Calculated properties

At the DFT (LDA) level, Sc₂InAlN₄ [P2/m] shows a lowest optical phonon at the zone centre (negative if imaginary) of 151.2 cm⁻¹, a mean electronic relative permittivity of 8.434 and a long-wavelength refractive index (mean over directions) of 2.904.
At the SevenNet-0 (machine-learned potential) level, W₈CoPdSi₂ [P422] shows a lowest optical phonon at the zone centre (negative if imaginary) of 61.17 cm⁻¹.
At the PET-OMat-S (machine-learned potential) level, tetragonal STO [I4/mcm] (-0.75% (001) biaxial strain) shows a lowest optical phonon at the zone centre (negative if imaginary) of -153.7 cm⁻¹.
According to PBEsol+D3(BJ), InGaAsSb [Pmm2] has a lowest optical phonon at the zone centre (negative if imaginary) of 41.33 cm⁻¹.
At the PET-OMat-S (machine-learned potential) level, Mn₃Pd₃AsP₂ [P-6] shows a lowest optical phonon at the zone centre (negative if imaginary) of 53.77 cm⁻¹.
According to DFT (LDA), Ga4PAs2Sb [Pmm2] has a lowest optical phonon at the zone centre (negative if imaginary) of 51.44 cm⁻¹.
At the PET-OMat-S (machine-learned potential) level, Sr₃PCl₃ [Pm-3m] (lattice parameters set to Ca₃PCl₃ values) shows a lowest optical phonon at the zone centre (negative if imaginary) of -33.42 cm⁻¹.
According to PET-OMat-S (machine-learned potential), YInN₂ [R-3m] has a lowest optical phonon at the zone centre (negative if imaginary) of 79.86 cm⁻¹.
According to revPBE, Hf₂N₂S [P6₃/mmc] (-4.5% (0001) biaxial strain) has a lowest optical phonon at the zone centre (negative if imaginary) of 50.09 cm⁻¹.
At the DFT-PBE level, delta-tungsten mononitride shows a lowest optical phonon at the zone centre (negative if imaginary) of 450.3 cm⁻¹.
According to DFT-PBE, Cd₂HgSe₃ [I-4m2] has a lowest optical phonon at the zone centre (negative if imaginary) of 23.31 cm⁻¹.
At the GFN1-xTB (tight binding) level, In5P3As2 [R3m] shows a lowest optical phonon at the zone centre (negative if imaginary) of 23.95 cm⁻¹.
At the DFT (LDA) level, barium oxide [P4/nmm] shows a lowest optical phonon at the zone centre (negative if imaginary) of 120.3 cm⁻¹.
According to PET-OMat-S (machine-learned potential), AlScFe2O6 [R3] has a lowest optical phonon at the zone centre (negative if imaginary) of 185.2 cm⁻¹.
According to GFN1-xTB (tight binding), a sheet of MoSe2 (+1.5% biaxial strain in its plane) has a lowest optical phonon at the zone centre (negative if imaginary) of 137.1 cm⁻¹.
At the SevenNet-0 (machine-learned potential) level, NbRuCoAl [P4mm] (uniaxially strained by +1% along [001]) (remark: doubtful: it relaxed to a cell whose proportions differ from the given one's by over 8%) shows a lowest optical phonon at the zone centre (negative if imaginary) of 87.71 cm⁻¹.
According to DFT-PBEsol, NaZnAs [P4/nmm] (+2.25% biaxial strain in the (001) plane) has a lowest optical phonon at the zone centre (negative if imaginary) of 39.06 cm⁻¹.
According to MACE-MPA-0 (machine-learned potential), MnRh₆Co [P-6m2] has a lowest optical phonon at the zone centre (negative if imaginary) of 87.52 cm⁻¹.
According to PET-OMAD-S (machine-learned potential), TaTi3Si4 [Pm] has a lowest optical phonon at the zone centre (negative if imaginary) of 137.5 cm⁻¹.
At the DFT-PBE level, B2 nickel monoaluminide (uniaxially strained by +2% along [111]) shows a lowest optical phonon at the zone centre (negative if imaginary) of 262.6 cm⁻¹.
At the DFT-PBEsol level, Sc₂BN₃ [P-3m1] shows a lowest optical phonon at the zone centre (negative if imaginary) of -505.7 cm⁻¹.
According to MACE-MPA-0 (machine-learned potential), HAlO2 [Pmn21] has a lowest optical phonon at the zone centre (negative if imaginary) of 275.3 cm⁻¹.
At the DFT-PBE level, ReO3-type tungsten(VI) oxide (+3% (001) biaxial strain) shows a lowest optical phonon at the zone centre (negative if imaginary) of -424.8 cm⁻¹.
At the PET-OMAD-S (machine-learned potential) level, Ga₄N₃P [P-43m] (lattice parameters set to Al₄N₃P values) shows a lowest optical phonon at the zone centre (negative if imaginary) of 148.7 cm⁻¹.
According to DFT-PBEsol, ScGaMgO₄ [R3m] has a lowest optical phonon at the zone centre (negative if imaginary) of 120.0 cm⁻¹, a mean electronic relative permittivity of 3.984, a long-wavelength refractive index (mean over directions) of 1.996 and a birefringence (extraordinary less ordinary index) of -0.078.
According to DFT (LDA), WMo [Cmmm] (+1.5% biaxial strain in the (010) plane) has a lowest optical phonon at the zone centre (negative if imaginary) of 128.3 cm⁻¹.
According to MACE-MPA-0 (machine-learned potential), Ta2Ru2CN3 [P3m1] has a lowest optical phonon at the zone centre (negative if imaginary) of -62.50 cm⁻¹.
According to PET-OMat-S (machine-learned potential), In2GaNSb2 [P3m1] has a lowest optical phonon at the zone centre (negative if imaginary) of 26.44 cm⁻¹.
At the DFT-r2SCAN level, Ga₂AsSb [P3m1] shows a lowest optical phonon at the zone centre (negative if imaginary) of 46.78 cm⁻¹.
According to DFT-PBE, FeSbI [Pmn2₁] has a lowest optical phonon at the zone centre (negative if imaginary) of 90.80 cm⁻¹.
According to DFT (LDA), AlMoN2 [P-3m1] has a lowest optical phonon at the zone centre (negative if imaginary) of 238.7 cm⁻¹.
At the PET-OMat-S (machine-learned potential) level, CrB-type YbSi shows a lowest optical phonon at the zone centre (negative if imaginary) of 101.5 cm⁻¹.